amorphous SiO2 of low density, one Cl2 molecule, at one cell's bottleneck, in a ring of 10 Si and 10 O atoms, centred 2.81 Å from the nearest atom of the undisturbed glass, closest contact Cl to O 2.98 Å
functional: PBE0-D3(BJ) on r2SCAN+rVV10 geometries
remark: not checked against measurements; the glass is a bond-switching model
E_a for permeation (highest transition state on the easiest route through the glass vs. the free gas): -0.19 eV
energy barrier for diffusion along the easiest path through the glass (highest point minus lowest-energy site): 0.36 eV